First-principles data

When Sn2Pb2SeS3 (P4/mmm, no. 123) is calculated with HSE06 (remark: doubtful: it includes the strain energy of another functional's geometry), the E_mix (ref. Pb4SeS3 and Sn4SeS3, both Pm-3m) is 13.59 meV per atom.